compound, space group, functional, compression modulus [GPa]
Au4Ti5, "I4/mmm, tetragonal", r2SCAN meta-GGA, 144